| compound | space group | theory | cell volume per atom [A^3/atom] |
|---|---|---|---|
| MnZrSr2O6 | No. 225 | PBE+U | 13 |